Calculated properties

compound & system & theory & remark & result \\
\hline
the aqueous cleavage of the Si-Sb bond of SiF3-SbH2 (a cluster model of antimony-doped silicon) by F⁻ & 3 further explicit waters, etchant at 1 mol/L, associative path & ωB97M-V/SMD//B3LYP-D4 & this method missed its lab check; no saddle was found, so a constrained structure stands in for it & Gibbs energy of the first transition state relative to the separated reactants (Si-F forms, 25 °C) 34.2 kJ/mol \\
HF$_2$⁻-mediated Si–O bond scission in the SiO$_2$ model cluster SiF$_3$-OSiF$_3$ in water & extra explicit waters: 3, etchant: 1 M, mechanism: associative & PBE0-D3(BJ)/SMD//B3LYP-D4 & this method missed its lab check; no saddle was found, so a constrained structure stands in for it & Gibbs energy of the first transition state relative to the separated reactants (Si-F forms, 25 °C) 30.2 kJ/mol \\
aqueous H$_3$PO$_4$ cleaving the Si-O bond of Si((CH$_2$)$_3$NH$_2$)(OH)$_2$-OSiH$_3$ (low-k film or silane monolayer, cluster model) & extra explicit waters: 3, etchant: 1 M, mechanism: associative & PBE0-D3(BJ)/SMD//B3LYP-D4 & this method missed its lab check; in ωB97M-V/SMD it lies below a neighboring minimum, so is no barrier from that side & Gibbs energy of the first transition state relative to the separated reactants (Si-O forms, 25 °C) 13.5 kJ/mol \\
oxidative attack of peroxyacetic acid on the Si-C bond of Si(OH)$_2$F-CH$_3$ (a low-k organosilicate cluster model) in aqueous solution & microsolvated by 3 additional H2O, c(etchant) = 1 mol/L, oxidation in multiple steps & ωB97M-V/SMD//B3LYP-D4 & this method missed its lab check; in ωB97M-V/SMD it lies below a neighboring minimum, so is no barrier from that side & Gibbs energy of the first transition state relative to the separated reactants (Si-O forms and H transfer, 25 °C) 61.2 kJ/mol \\
the aqueous oxidation of the Si-Ge bond of Si(OH)3-GeH3 (a cluster model of SiGe) by H2O2 with HF & 3 further explicit waters, etchant at 1 mol/L, its parts already together, multistep oxidation & PBE0-D3(BJ)/SMD//B3LYP-D4 & this method missed its lab check; in ωB97M-V/SMD it lies below a neighboring minimum, so is no barrier from that side & Gibbs energy of the first transition state relative to the separated reactants (Si-O forms and H transfer, 25 °C) 64.2 kJ/mol \\
aqueous cleavage of the Ga-O bond of [Ga(OH)3-OSi(OH)3]⁻ (a cluster model of a silicate of Ga) by HF with H3O⁺ & 3 extra explicit H2O, [preassociated etchant] = 1 M, via initial coordination of the entering group to the metal & ωB97M-V/C-PCM//B3LYP-D4 & this method missed its lab check; includes the metal's uptake of water; the metal may hold too few waters; forms with a further bridge, which can be much lower, were left out & Gibbs energy of the first transition state relative to the separated reactants (Ga-F forms, 25 °C) -41.2 kJ/mol \\
the aqueous cleavage of the Si-O bond of Si(OSiH3)F2-OSiH3 (a cluster model of SiO2) by OH⁻ & 1 further explicit water, etchant at 1 mol/L, associative path & DLPNO-CCSD(T)/CBS//B3LYP-D4 plus ωB97M-V/SMD solvation & this method missed its lab check; in ωB97M-V/SMD it lies below a neighboring minimum, so is no barrier from that side; with so few waters the separated reactants lie too high, so the etchant seems too reactive & Gibbs energy of the first transition state relative to the separated reactants (Si-O forms and H transfer, 25 °C) 27.9 kJ/mol \\
the aqueous oxidation of the Si-Si bond of SiF-Si across the dimer of a nine-atom cage cut from Si(100) and capped with H (a cluster model of silicon) by HO2⁻ & 3 further explicit waters, etchant at 1 mol/L, multistep oxidation & LC-ωPBE-D3(BJ)/SMD//B3LYP-D4 & this method missed its lab check; no saddle was found, so a constrained structure stands in for it & Gibbs energy of the first transition state relative to the separated reactants (Si-O forms, 25 °C) 28.8 kJ/mol \\
HF$_2$⁻-mediated Si–P bond cleavage in SiF$_3$–PH$_2$ in water, a cluster model of phosphorus-doped silicon & extra explicit waters: 3, etchant: 1 M, mechanism: associative & PBE0-D3(BJ)/SMD//B3LYP-D4 & this method missed its lab check; no saddle was found, so a constrained structure stands in for it; in ωB97M-V/SMD it lies below a neighboring minimum, so is no barrier from that side & Gibbs energy of the first transition state relative to the separated reactants (Si-F forms, 25 °C) 32.2 kJ/mol \\
Ge–N bond cleavage in GeF$_3$-NH$_2$ (a cluster model of an oxidized germanium nitride surface) by HF$_2$⁻ in aqueous solution & extra explicit waters: 3, etchant: 1 M, mechanism: associative & LC-ωPBE-D3(BJ)/SMD//B3LYP-D4 & this method missed its lab check; no saddle was found, so a constrained structure stands in for it & Gibbs energy of the first transition state relative to the separated reactants (Ge-O forms, 25 °C) 35.0 kJ/mol \\
cleavage of the Ge–Si bond by HF in water for the Ge(OH)F$_2$-SiH$_3$ cluster model of SiGe & extra explicit waters: 3, etchant: 1 M, mechanism: associative & LC-ωPBE-D3(BJ)/SMD//B3LYP-D4 & this method missed its lab check; in ωB97M-V/SMD it lies below a neighboring minimum, so is no barrier from that side & Gibbs energy of the first transition state relative to the separated reactants (Ge-F forms and H transfer, 25 °C) 24.0 kJ/mol \\
aqueous F⁻-assisted H$_2$O$_2$ oxidation of the Si-Si bond of SiH$_2$F-SiH$_3$, a cluster model for silicon & nonconcerted oxidation, 3 additional explicit H₂O, 1 M preformed etchant complex & ωB97M-V/C-PCM//B3LYP-D4 & this method missed its lab check; no saddle was found, so a constrained structure stands in for it & Gibbs energy of the first transition state relative to the separated reactants (Si-O forms and H transfer, 25 °C) 38.7 kJ/mol \\
Ge–Si bond oxidation by aqueous H$_2$O$_2$/HF in the GeH$_3$-SiH$_3$ cluster model of SiGe & nonconcerted oxidation, 3 additional explicit H₂O, 1 M preformed etchant complex & ωB97M-V/C-PCM//B3LYP-D4 & this method missed its lab check; no saddle was found, so a constrained structure stands in for it; in ωB97M-V/SMD it lies below a neighboring minimum, so is no barrier from that side & Gibbs energy of the first transition state relative to the separated reactants (Si-O forms, 25 °C) 119.0 kJ/mol \\
aqueous HF attack on the Sn-O bond joining Sn(OH)$_3$ and OZn(OH)(H$_2$O)$_2$ in a cluster model of an In/Ga/Zn/Sn oxide like IGZO or ITO & pathway with the entering group first bound to the metal, at 1 M etchant with 3 more explicit waters & PBE0-D3(BJ)/SMD//B3LYP-D4 & this method missed its lab check; includes the metal's uptake of water; the metal may hold too few waters; forms with a further bridge, which can be much lower, were left out & Gibbs energy of the first transition state relative to the separated reactants (Sn-F forms, 25 °C) -73.4 kJ/mol; Gibbs energy of the intermediate relative to the separated reactants (with the bond whole and a new group other than water on the metal, 25 °C) -120.0 kJ/mol; Gibbs energy of the second transition state relative to the separated reactants (Sn-O breaks, 25 °C) -61.6 kJ/mol \\
cleavage of the Y-O bond in Y(OH)$_2$(H$_2$O)-OSi(OH)$_3$ (a model cluster for Y silicate) by aqueous HF & pathway with the entering group first bound to the metal, at 1 M etchant with 3 more explicit waters & LC-ωPBE-D3(BJ)/SMD//B3LYP-D4 & this method missed its lab check; includes the metal's uptake of water; the metal may hold too few waters; forms with a further bridge, which can be much lower, were left out & Gibbs energy of the first transition state relative to the separated reactants (Y-F forms, 25 °C) -56.4 kJ/mol; Gibbs energy of the intermediate relative to the separated reactants (with the bond whole and a new group other than water on the metal, 25 °C) -91.2 kJ/mol; Gibbs energy of the second transition state relative to the separated reactants (Y-O breaks, 25 °C) -58.9 kJ/mol \\
aqueous cleavage of the Si-O bond of Si(CH3)(OH)2-OSiH3 (a cluster model of a low-k organosilicate) by H2O2 (keeping its O-O bond) & extra explicit waters: 3, etchant: 1 M, mechanism: associative & r²SCAN-D4/SMD//B3LYP-D4 & this method missed its lab check; in ωB97M-V/SMD it lies below a neighboring minimum, so is no barrier from that side & Gibbs energy of the first transition state relative to the separated reactants (Si-O forms and 2 H transfers, 25 °C) 76.5 kJ/mol; Gibbs energy of the second transition state relative to the separated reactants (H transfer, 25 °C) 83.2 kJ/mol \\
aqueous-phase oxidation of the Ge-Ge bond of GeH(GeH$_3$)(OH)-GeH$_3$ (Ge cluster model) by H$_2$O$_2$ + HF & nonconcerted oxidation, 3 additional explicit H₂O, 1 M preformed etchant complex & ωB97M-V/C-PCM//B3LYP-D4 & this method missed its lab check; no saddle was found, so a constrained structure stands in for it & Gibbs energy of the first transition state relative to the separated reactants (Ge-O forms and H transfer, 25 °C) 86.8 kJ/mol \\
OH⁻-mediated Si–N bond breaking in the SiF$_3$-N(SiH$_3$)$_2$ cluster model of silicon nitride in water & extra explicit waters: 4, etchant: 1 M, mechanism: associative & LC-ωPBE-D3(BJ)/SMD//B3LYP-D4 & this method missed its lab check; no saddle was found, so a constrained structure stands in for it; in ωB97M-V/SMD it lies below a neighboring minimum, so is no barrier from that side & Gibbs energy of the first transition state relative to the separated reactants (Si-O forms, 25 °C) 34.2 kJ/mol \\
aqueous cleavage of the Si-O bond of Si(OH)-O at a corner of the cube Si8O12, whose other corners bear H (a cluster model of SiO2) by water (helped by H3PO4) & extra explicit waters: 3, etchant: 1 M, mechanism: associative & ωB97M-V/C-PCM//B3LYP-D4 & this method missed its lab check; in ωB97M-V/SMD it lies below a neighboring minimum, so is no barrier from that side & Gibbs energy of the first transition state relative to the separated reactants (Si-O forms and 2 H transfers, 25 °C) 91.7 kJ/mol \\
Zr-O bond breaking by Cl⁻(aq) in ZrO$_2$ modeled as a Zr(OH)$_3$-OZr(OH)$_3$ cluster & pathway with the entering group first bound to the metal, at 1 M etchant with 3 more explicit waters & LC-ωPBE-D3(BJ)/SMD//B3LYP-D4 & this method missed its lab check; includes the metal's uptake of water; the metal may hold too few waters; forms with a further bridge, which can be much lower, were left out & Gibbs energy of the first transition state relative to the separated reactants (Zr-Cl forms, 25 °C) -45.1 kJ/mol \\
aqueous-phase H$_2$F$_3$⁻ attack cleaving the B–O linkage of a BF$_2$-OSi(OH)$_3$ cluster representing borosilicate glass & extra explicit waters: 3, etchant: 1 M, mechanism: associative & ωB97M-V/SMD//B3LYP-D4 & this method missed its lab check; no saddle was found, so a constrained structure stands in for it & Gibbs energy of the first transition state relative to the separated reactants (B-O forms and 2 H transfers, 25 °C) 13.9 kJ/mol \\
neutral aqueous hydrolysis of SiH$_2$(GeH$_3$)–OH (a cluster mimicking SiGe) at the Si–O bond & microsolvated by 3 additional waters, in pure water, associative channel & DLPNO-CCSD(T)/CBS//B3LYP-D4 plus ωB97M-V/SMD solvation & this method missed its lab check; in ωB97M-V/SMD it lies below a neighboring minimum, so is no barrier from that side & Gibbs energy of the first transition state relative to the separated reactants (Si-O forms and 2 H transfers, 25 °C) 106.5 kJ/mol; Gibbs energy of the second transition state relative to the separated reactants (Si-O breaks and 2 H transfers, 25 °C) 106.2 kJ/mol \\
HF$_2$⁻-mediated Si–N bond breaking in the SiF$_3$-N(SiH$_3$)$_2$ cluster model of silicon nitride in water & +1 explicit H2O, [etchant] = 1 M, associative route & LC-ωPBE-D3(BJ)/SMD//B3LYP-D4 & this method missed its lab check; no saddle was found, so a constrained structure stands in for it; in ωB97M-V/SMD it lies below a neighboring minimum, so is no barrier from that side; with so few waters the separated reactants lie too high, so the etchant seems too reactive & Gibbs energy of the first transition state relative to the separated reactants (Si-F forms, 25 °C) 35.1 kJ/mol \\
the aqueous cleavage of the In-As bond of In(OH)2(H2O)-AsH2 (a cluster model of InAs) by H2SO4 & 3 further explicit waters, etchant at 1 mol/L, its parts already together, a path on which the metal first binds the new group & r²SCAN-D4/SMD//B3LYP-D4 & this method missed its lab check; the vibrations don't confirm a saddle; includes the metal's uptake of water; the metal may hold too few waters & Gibbs energy of the first transition state relative to the separated reactants (In-O forms, 25 °C) -67.7 kJ/mol \\
the aqueous cleavage of the Si-O bond of SiF3-OSiH3 (a cluster model of SiO2) by HF2⁻ & 3 further explicit waters, etchant at 1 mol/L, associative path & LC-ωPBE-D3(BJ)/SMD//B3LYP-D4 & this method missed its lab check & Gibbs energy of the first transition state relative to the separated reactants (Si-F forms and H transfer, 25 °C) 24.8 kJ/mol \\
aqueous oxidation of the Si-B bond of SiF3-BH3⁻ (a cluster model of boron-doped silicon) by peracetic acid & microsolvated by 3 additional H2O, c(etchant) = 1 mol/L, oxidation in multiple steps & PBE0-D3(BJ)/SMD//B3LYP-D4 & this method missed its lab check; in ωB97M-V/SMD it lies below a neighboring minimum, so is no barrier from that side & Gibbs energy of the first transition state relative to the separated reactants (Si-O forms and 2 H transfers, 25 °C) 90.5 kJ/mol \\
aqueous cleavage of the Si-Si bond of SiH(OSiH3)(SiH3)-SiH3 (a cluster model of silicon's native oxide) by F⁻ with NH4⁺ & associative mechanism, 3 additional explicit waters, preformed etchant complex at 1 mol/L & PBE0-D3(BJ)/SMD//B3LYP-D4 & this method missed its lab check; no saddle was found, so a constrained structure stands in for it & Gibbs energy of the first transition state relative to the separated reactants (Si-F forms, 25 °C) 46.0 kJ/mol; Gibbs energy of the second transition state relative to the separated reactants (Si-Si breaks, 25 °C) 81.7 kJ/mol \\
aqueous cleavage of the Si-Si bond of Si(OSiH3)2(SiH3)-SiH3 (a cluster model of silicon under its native oxide) by F⁻ & extra explicit waters: 3, etchant: 1 M, mechanism: associative & LC-ωPBE-D3(BJ)/SMD//B3LYP-D4 & this method missed its lab check; no saddle was found, so a constrained structure stands in for it; in ωB97M-V/SMD it lies below a neighboring minimum, so is no barrier from that side & Gibbs energy of the first transition state relative to the separated reactants (Si-F forms, 25 °C) 32.1 kJ/mol \\
rupture of the Si-O bond between SiF$_3$ and OAl(OH)$_3$ in the monoanionic Al silicate cluster by the OH⁻ anion in water & extra explicit waters: 3, etchant: 1 M, mechanism: associative & ωB97M-V/C-PCM//B3LYP-D4 & this method missed its lab check; in ωB97M-V/SMD it lies below a neighboring minimum, so is no barrier from that side; continuum solvation is poor at so high a charge; includes the metal's uptake of water; the metal may hold too few waters; forms with a further bridge, which can be much lower, were left out & Gibbs energy of the first transition state relative to the separated reactants (Si-O forms, 25 °C) 37.6 kJ/mol; Gibbs energy of the second transition state relative to the separated reactants (2 H transfers, 25 °C) 28.7 kJ/mol; Gibbs energy of the fifth transition state relative to the separated reactants (H transfer, 25 °C) 4.4 kJ/mol \\
the aqueous cleavage of the Si-Br bond of Si(SiH3)3-Br (a cluster model of silicon after a halogen's etch) by F⁻ & 1 further explicit water, etchant at 1 mol/L, associative path & ωB97M-V/SMD//B3LYP-D4 & this method missed its lab check; no saddle was found, so a constrained structure stands in for it; in ωB97M-V/SMD it lies below a neighboring minimum, so is no barrier from that side; with so few waters the separated reactants lie too high, so the etchant seems too reactive & Gibbs energy of the first transition state relative to the separated reactants (Si-F forms, 25 °C) 17.4 kJ/mol \\
cleavage of the Ta–O bond by H$_3$PO$_4$ in water for the TaO(OH)$_2$-OTaO(OH)$_2$ cluster model of Ta$_2$O$_5$ & with 1 additional explicit H₂O, etchant 1 mol/L, path beginning with the incoming ligand binding to the metal & PBE0-D3(BJ)/SMD//B3LYP-D4 & this method missed its lab check; in ωB97M-V/SMD it lies below a neighboring minimum, so is no barrier from that side; includes the metal's uptake of water; the metal may hold too few waters; forms with a further bridge, which can be much lower, were left out & Gibbs energy of the first transition state relative to the separated reactants (Ta-O forms, 25 °C) -39.2 kJ/mol \\
wet chemical oxidation of the Si-Ge bond in SiGe (cluster model Si(GeH$_3$)(OH)F-GeH$_3$) by aqueous H$_2$O$_2$ & microsolvated by 3 additional H2O, c(etchant) = 1 mol/L, oxidation in multiple steps & ωB97M-V/C-PCM//B3LYP-D4 & this method missed its lab check; in ωB97M-V/SMD it lies below a neighboring minimum, so is no barrier from that side & Gibbs energy of the first transition state relative to the separated reactants (Si-O forms and H transfer, 25 °C) 43.0 kJ/mol \\